First-principles data

crystal, space group, system, method, remark, result
trigonal NbWCN, P3m1, P = 12 GPa, DFT-PBEsol, -, density of states within about 0.2 eV of the Fermi level 0.445 states/eV per atom
orthorhombic PdPtNi4B2, Amm2, -, DFT-HSE06, doubtful: it relaxed to a cell whose proportions differ from the given one's by over 8%, density of states within about 0.2 eV of the Fermi level 0.321 states/eV per atom
hexagonal SrAu2, P6/mmm, -, DFT-HSE06, -, density of states within about 0.2 eV of the Fermi level 0.272 states/eV per atom; mean Fermi velocity 9.419 10⁵ m/s
rhombohedral Zr2Ti2CN3, R3m, "+2.4% [0001] uniaxial strain, lateral dimensions fixed", DFT-r2SCAN, -, "density of states within about 0.2 eV of the Fermi level 0.350 states/eV per atom; energy relative to the unstrained cell 8.903 meV/atom; uniaxial stress, positive in tension 10.97 GPa"